DFT results

Al₄Co (R-3m, no. 166) was studied in SevenNet-0 (machine-learned potential), where its lowest zone-center optical phonon frequency (negative if imaginary) equals 53.95 1/cm.